Calculated properties

r²SCAN ΔSCF on r²SCAN+rVV10 geometries run on bare Ir(111) slab, surface Ir atom (bonded to 9 Ir, and to F of the adsorbate; level with the adsorbate-free surface's top heavy atom; Ir-Ir 2.65 to 2.77 Å, Ir-adsorbate F 2.20 Å; one of 2 alike) beside the adsorbed product of the step WF6 → WF5* + F*, surface coverage 0.98 nm⁻² (remark: its lab check passed, but had no case like this; the product may have lower forms) finished: core-level Ir 4f7/2 binding energy (from the Fermi level, calibrated to one measured line) = 60.56 eV, core-level Ir 4f7/2 binding-energy shift (relative to the substrate's own line) = -0.25 eV, initial-state part of the Ir 4f7/2 shift (relative to the substrate's own line) = -0.24 eV, final-state (screening) part of the Ir 4f7/2 shift (relative to the substrate's own line) = -0.01 eV
HSE06-D3//r²SCAN+rVV10 run on SiH3(NMe2) adsorbed on bare amorphous HfO2, molecular adsorption, coverage 0.84 nm⁻² (remark: not checked against measurements; one small patch, and a learned potential made the glass) finished: adsorption energy (negative if bound) = -2.25 eV
r²SCAN ΔSCF on HSE06 geometries run on amorphous HfO2 on an amorphous InGa3Zn2O8 substrate, O atom (bonded to 1 H at 0.97 Å and 2 Ga at 1.83 to 1.99 Å; bonded to the added H; 3.1 Å into the amorphous InGa3Zn2O8 from the interface) at Sn on Ga's site with added H (charge +2; 2.3 Å into the amorphous InGa3Zn2O8 from the interface) in a stack (remark: atoms' shifts narrowly missed their lab check; one small model of the interface; includes a wider rearrangement of the stack; atoms move off their sites) finished: core-level O 1s binding-energy shift (relative to the mean line inside the amorphous InGa3Zn2O8 without the defect) = 1.39 eV
rev-vdW-DF2 run on surface reaction Al(CH3)2ClI* → Al(CH3)2I* + Cl* over θ-CuAl2(101) (Al/Cu termination) (remark: this method missed its lab check) finished: activation barrier from the adsorbed reactant = 0.27 eV
r²SCAN+rVV10 run on α-cristobalite SiO2(101) with a single-silanol density of 4.9 nm⁻², band of the Si-O stretch of OH bonded to Hf and Si (one mode per cell) at the reacting site before the step O-HfCl3* + H2 → O-HfHCl2* + HCl (earlier: HfCl4 binds at O-H and loses Cl as HCl), supercell cross-section 1.6 nm² (remark: not checked against measurements; less sure, as it couples to atoms that were held) finished: infrared intensity (per cell, field normal to the surface) = 37 km/mol
r2SCAN run on C_i at the asymmetric Σ17 61.9° (1 -5 5)/(-7 -1 1) GB in fluorite CoSi2, MLFF-screened site, rank 1 out of 107 counting from the most stable, areal solute concentration 0.99 atoms/nm² (remark: not checked against measurements; may depend on the cell's size) finished: segregation energy from its most stable site in bulk CoSi2 (negative if bound) = -0.69 eV
binary-encounter-Bethe (BEB) theory on G0W0 levels//ωB97X-D3(BJ) run on gaseous Ru(CO)(PF3), name: carbonyl(trifluorophosphine)ruthenium (remark: not checked against measurements; a ground state's spin is unsure) finished: peak total electron-impact ionization cross section = 16.3 Å², electron energy at the peak of the ionization cross section = 89 eV
rev-vdW-DF2 run on the reaction H2O2* → 2 OH* on Rh(111) precovered with 11.9 O per nm², 1.01 nm² cell finished: O-O distance in the transition state (breaking bond) = 1.99 Å, magnitude of the transition state's imaginary frequency (rigid slab) = 187 cm-1, net Bader charge on the adsorbate in the transition state = -0.29 e, zero-point correction to the forward barrier = -0.09 eV
LAK on r²SCAN geometries run on amorphous oxide of Ga and Zn in the atomic ratio 1:5, Zn atom (bonded to 5 O; 3.24 Å from the defect) at interstitial H (charge -1; as a hydroxyl; nearest metals Zn at 2.4 Å, Zn at 2.6 Å, Zn at 2.7 Å, Zn at 2.7 Å and Zn at 2.7 Å) (remark: such values missed their lab check; a learned potential made the glass; metals trap two of the electrons, and in HSE06 such forms are almost never as stable as charge +1; includes a lasting rearrangement of the glass) finished: quadrupole coupling C_Q of ⁶⁷Zn = -21.9 MHz
r²SCAN on r²SCAN+rVV10 geometries run on OH-terminated bixbyite In2O3(111) with a bridging OH density of 3.4 nm⁻², O atom (in CHO2; bonded to C, and to In of the surface; one of 2 alike) of the adsorbed product of the step OH* + HCOOH → O2CH* + H2O, surface coverage 0.56 nm⁻² (remark: the product may have lower forms) finished: Bader charge of O (ground state) = -1.24 e, Bader charge of O (with the core hole, counting its charge) = -0.72 e, adsorbate's gain of Bader electrons with the core hole (which overstates the charge transfer) = 0.20, range of the initial-state O 1s shifts over the like atoms (highest less lowest) = 0.09 eV
transition-state theory on r²SCAN+rVV10 run on a single Al adatom on Ag(100) (remark: this method missed its lab check on barriers; the prefactor is assumed, and may be tenfold off) finished: rate per path of exchange with a surface atom (25 °C) = 170000 s⁻¹, rate per path of exchange with a surface atom (100 °C) = 5.7e+06 s⁻¹, rate per path of exchange with a surface atom (250 °C) = 3.1e+08 s⁻¹, rate per path of exchange with a surface atom (400 °C) = 2.8e+09 s⁻¹
harmonic transition-state theory on r²SCAN+rVV10//rev-vdW-DF2 run on MoO2Br2* → MoO2Br* + Br* on Si-terminated tetragonal MoSi2(112) with 16.9 preadsorbed Si atoms/nm², cell cross-section 1.24 nm^2 (remark: the same calculation in rev-vdW-DF2 missed its lab check on clean surfaces' barriers; the surface itself rearranges; the layer rearranges into a lower form than its reference; the layer has a lower arrangement that the search missed; counts from the reactant's rearranged layer; the top may be too high, as its layer is in a higher form than the reactant's; may be too fast, as any rise to the separated fragments isn't counted) finished: log10 of the forward rate constant in s⁻¹ (200 °C) = 11.2, log10 of the forward rate constant in s⁻¹ (300 °C) = 11.4, log10 of the forward rate constant in s⁻¹ (400 °C) = 11.6
PW6B95-D3(BJ)//ωB97X-D3(BJ) run on gas-phase ligand exchange between Mo(CH2CHCH2)4 and AlH3 to form MoH(CH2CHCH2)3 and AlH2(CH2CHCH2) (remark: not checked against measurements; a lower saddle may exist; one step's saddle wasn't found in DFT) finished: transition-state enthalpy at 298 K (relative to the separated reactants, singlet path, step 1 of 2) = 17.6 kJ/mol
PBEsol run on NH2/NH-terminated β-Si3N4(0001) (6.0 NH2 nm⁻², 6.0 NH nm⁻²), band of the rock of CH3 bonded to N (mixed with the antisymmetric N-C stretch of CH3 bonded to N; the 2nd highest in wavenumber of 3 such; 2 modes per cell) at the reacting site after the step N-H* + HfCp(NMe2)3 → N-Hf(C5H5)(NMe2)2* + HNMe2, supercell cross-section 1.5 nm² (remark: such values missed their lab check in r2SCAN+rVV10; the product may have lower forms) finished: harmonic wavenumber (intensity-weighted mean) = 1104 cm-1
HSE06 run on cassiterite (tin dioxide), N_O–Al_Sn pair, charge -1, spin 1/2, about C2v symmetry, nucleus: Sn with 5 O at 2.07 to 2.09 Å and 1 N at 2.11 Å, 2.11 Å from the atom with the most spin, mean of 2 alike finished: net spin on the atom (in its Voronoi cell) = -0.005 electrons, net s spin on the atom (in its PAW sphere) = -0.010 electrons, net p spin on the atom (in its PAW sphere) = -0.008 electrons, net d spin on the atom (in its PAW sphere) = 0.003 electrons, net f spin on the atom (in its PAW sphere) = 0.004 electrons
r2SCAN run on zinc-blende boron arsenide, Ti_i migration, path: the lowest for long-range travel, charge +1 (remark: a change of spin could lower the barrier; not checked against measurements) finished: migration barrier at a hydrostatic volume change of -1.5% = 3.414 eV, migration barrier at a hydrostatic volume change of +1.5% = 3.238 eV, migration barrier at -2% biaxial strain in the (001) plane in the most favourable orientation = 3.431 eV, migration barrier at +2% biaxial strain in the (001) plane in the most favourable orientation = 3.077 eV, migration barrier at -1% strain under uniaxial stress along [110] in the most favourable orientation = 3.270 eV, migration barrier at +1% strain under uniaxial stress along [110] in the most favourable orientation = 3.203 eV